Simulation summary

crystal; symmetry; system; functional; donor level below the CBM [eV]; acceptor ionisation energy (E_A − E_V) [eV]; depth ΔE of the deepest defect level from the closer of E_c and E_v [eV]; defect PL peak position [eV]; classical energy barrier to non-radiative capture at the defect [eV]
Zn4V2O9; P2_1, #4; Sn_{V}; r²SCAN, against HSE06's band edges; 3.34; 0.72; 0.72; 2.64; 2.73